Simulation summary

Calculations on In0.125Ga0.875As0.6875P0.3125/Al0.75Ga0.25As0.625P0.375 grown on GaAs(001) with HSE06+SOC yield an electron barrier from the first layer into the second of 0.0376 eV, a hole barrier from the first layer into the second of 0.433 eV, a calculated first layer's gap of 1.44 eV and a calculated second layer's gap of 1.91 eV. Calculations on Ga3BAs4 (I-42m, no. 121) with DFT (r2SCAN) yield a bulk modulus of 85 GPa. With r2SCAN+rVV10, we obtain for a film of Sn(100) on Mo2N(100) a work of separation of 2.10 J/m², a contact angle of 0 degrees and a spacing of 2.39 Å. With r2SCAN+rVV10, we obtain for the CrSbS4 homobilayer a normal stiffness of 49.0 GPa/nm, a shear stiffness of 17.7 GPa/nm and a gap between the layers' outermost nuclei of 2.93 Å.